First-principles data

When Mn on Ga's site next to a vacancy of Ga in wurtzite GaN (P63mc) (charge -3, spin 2, about Cs symmetry, nucleus: Mn with 4 N at 1.83 to 2.07 Å, part of the defect and with the most spin) is calculated with PBEsol on HSE06 geometries (remark: not checked against measurements; may be spin-contaminated), the ⁵⁵Mn quadrupole coupling constant C_Q is -35.2 MHz.